Calculated properties

We ran BEEF-vdW on rev-vdW-DF2 geometries on an ordered monolayer of the alkyne C6H10 (R-C≡CH → RCC* + ½ H2, R = butyl) on bare (111)-oriented iridium surface (Γ = 5.24 molecules nm⁻², 1/cell) (remark: this kind of calculation missed its lab check; such changes were mostly too negative) and found that its change in work function on coating is -2.46 eV.